Calculated properties

When TlInS2-III in P63/mmc is calculated with DFT-LDA (remark: doubtful: it includes the strain energy of another functional's geometry), the ΔE relative to R3̄m is -2.67 meV atom⁻¹.
When CaSi2 in I41/amd is calculated with MACE-MPA-0 (machine-learned potential), the ΔE relative to R3̄m is 41.37 meV atom⁻¹.